formula & system & method & remark & result \\
\hline
O vacancy with added N near the amorphous SiO2/amorphous InGaZnO4 interface & 6.4 Å from interface 1 on the amorphous InGaZnO4 side & TASK & one site in one model; a metastable level in HSE06; the glass itself may hold the carrier; the defect moves or rebonds away from this site; includes a wider rearrangement of the stack; an unsure charge correction; the same calculation in HSE06 missed its lab check & E(+4/+3) − EV, with EV of amorphous InGaZnO4 2.19 eV \\
N_O + F near the interface of amorphous Al2O3 on amorphous InGaZnO4 & 0.2 Å from interface 1 on the amorphous InGaZnO4 side & HSE & one site in one model; a metastable level; the glass itself may hold the carrier; includes a wider rearrangement of the stack; an unsure charge correction; its depth differs with its charge; this method missed its lab check & E(+6/+5) − EV, with EV of amorphous InGaZnO4 1.81 eV \\
C_O + H near the interface of amorphous HfO2 on amorphous InGaZnO4 & 0.9 Å from interface 1 on the amorphous InGaZnO4 side & TASK & one site in one model; a metastable level in HSE06; the glass itself may hold the carrier; includes a wider rearrangement of the stack; the same calculation in HSE06 missed its lab check & E(+2/+1) − EV, with EV of amorphous InGaZnO4 2.11 eV; E(0/-1) − EV, with EV of amorphous InGaZnO4 2.08 eV \\